Computed values

1. initially bare Ag(100), after adsorbing 6.0 Br per nm², removal of one surface atom as Ag(g), 1.33 nm² cell: rev-vdW-DF2//r2SCAN+rVV10 (remark: not checked against measurements; an upper bound) E_rem, lowest value among the sites found, any ligands sourced from the surface 3.13 eV
2. gas-phase reaction TeMeCl → TeCl + Me: a collision-limit estimate on CCSD(T)//PBE0-D3(BJ) (remark: not checked against measurements; spin-orbit coupling is treated only roughly) upper limit of log10 k∞ (k∞ in s⁻¹) at 200 °C -7.3, upper limit of log10 k∞ (k∞ in s⁻¹) at 300 °C -3.1, upper limit of log10 k∞ (k∞ in s⁻¹) at 400 °C -0.1
3. Ba5Ga5Pb (space group P-6m2), r2SCAN structure: HSE06 + Boltzmann transport with a constant mean free path (remark: the same calculation in r2SCAN missed its lab check; may not be converged) nH(295 K) from the magnitude of the mean Hall coefficient 0.669 ×10²² cm⁻³, carrier Hall mobility normalised to a mean free path of 1 nm at 295 K 2.51 cm2/V·s
4. wurtzite InN (space group P63mc), F on N's site: r2SCAN meta-GGA nearest-neighbor F-In distance (charge state +2) 2.40 angstrom, magnitude of the F displacement from its lattice site for defect charge +2 0.01 angstrom
5. clean Si(001)-(2×1) surface, band of the O-H stretch of OH bonded to Si (one mode per cell) at the reacting site after the step H2O(g) → OH* + H* (at the two atoms of one dimer (bare Si and bare Si)), 2.4 nm² cell: r2SCAN+rVV10 (remark: the product may have lower forms) avg. bond length (stretching bonds) 0.962 angstrom, axial component of the bond's Cartesian interatomic force constant 49.6 eV/Å²
6. Ti(OMe)4 adsorbed on bare Rh(111), coverage 1.01 per nm², intact: r2SCAN+rVV10 (remark: this method missed its lab check; counts from the monomer, though the vapour can be largely dimers) Ead (negative values indicate attraction to the surface) -2.54 eV
7. β-Si3N4 (space group P63/m), N on Si's site, charge 0, C1 symmetry, local vibrational mode: the 3rd highest of 3 found about its light atoms, mainly a stretch of N-N, in a phonon gap: r2SCAN meta-GGA (remark: its lab check passed, but had no case like this; further local modes may be missing; may lie within the host's longitudinal optical band) harmonic ¹⁴N → ¹⁵N isotope shift for the defect N atom -4.0 cm⁻¹
8. InGaZnO4 in the amorphous phase, O atom (bonded to 2 Ga and 1 Zn; 2.60 Å from the defect) at an O vacancy (charge +2; the missing O was bonded to 3 In and 1 Ga; nearest metals In at 2.1 Å, Ga at 2.3 Å, In at 2.5 Å, In at 3.0 Å and Ga at 3.3 Å): HSE06 on r2SCAN geometries (remark: such values missed their lab check; a learned potential made the glass; includes a lasting rearrangement of the glass; the sign means little, as η is near 1) electric quadrupole coupling constant C_Q of the O-17 nucleus 4.51 MHz